crystal, system, method, remark, mean phonon-defect scattering rate from the force-constant change alone (0.5 THz) [ns⁻¹], mean phonon-defect scattering rate from the force-constant change alone (1 THz) [ns⁻¹], mean phonon-defect scattering rate from the force-constant change alone (1.5 THz) [ns⁻¹], mean phonon-defect scattering rate from the force-constant change alone (2 THz) [ns⁻¹], mean phonon-defect scattering rate from the force-constant change alone (3 THz) [ns⁻¹]
InP, "potassium replacing indium (KIn), off-centre K configuration, q = -2, n_def = 1 × 10^20 cm^-3, phonon–electron scattering omitted", r2SCAN + T-matrix and Boltzmann transport, this method missed its lab check on dopants that give free carriers; the defect's scattering is probably a little low, 0.33, 110, 99, 76, 53
ZnSe, "boron replacing selenium (BSe), charge state -1, 2 unpaired electrons, free-carrier scattering neglected, defect concentration 1 × 10²⁰ cm⁻³", r2SCAN + T-matrix and Boltzmann transport, this method missed its lab check on dopants that give free carriers; the defect's scattering is probably a little low; leaves out scattering by the defect's spin or reorientation, 0.034, 0.71, 7.7, 36, 41